DFT results

rutile-type magnesium difluoride | DFT (PBEsol) | electron effective mass m* 0.53 mₑ